Computed values

Calculations on an O atom (bonded to 2 In and 1 Ga at 1.86 to 2.18 Å) (the lower in coupling of 2 such) in amorphous In-Ga-Zn-O (In:Ga:Zn = 3:1:1) (defect-free, melt-quenched sample 5) with r2SCAN with semicore states (remark: such values missed their lab check; a learned potential made the glass) yield a C_Q(¹⁷O) of 4.88 MHz.

Calculations on gaseous NbF5(NCMe) (name: (acetonitrile)pentafluoroniobium) with binary-encounter-Bethe (BEB) theory on G0W0 levels//ωB97X-D3(BJ) (remark: not checked against measurements) yield a k_ion (Maxwellian electrons, k_BT = 2 eV) of 5.9e-17 m³/s, a k_ion (Maxwellian electrons, k_BT = 3 eV) of 9.3e-16 m³/s, a k_ion (Maxwellian electrons, k_BT = 5 eV) of 9.9e-15 m³/s and a k_ion (Maxwellian electrons, k_BT = 10 eV) of 7.4e-14 m³/s.